| compound | space group | system | functional | remark | result |
|---|---|---|---|---|---|
| AlCoLa | P2_1/c | - | r2SCAN | - | minimum interatomic distance 2.376 Å |
| Li4BaBi2 | R-3m | (10-11) surface, 12.4 Å film | r2SCAN | - | E_vac − E_VBM 3.21 eV |
| AuIn3Zr4 | P4/mmm | - | PBEsol | without LO-TO splitting | highest Γ-point phonon frequency 194 1/cm |
| NiPd2 | I4/mmm | - | HSE06 | - | density of states N(E) averaged over approximately EF ± 0.2 eV 0.307 states/eV per atom; near-EF spin polarization -36.99 %; largest atomic spin magnetic moment 1.338 Bohr magnetons |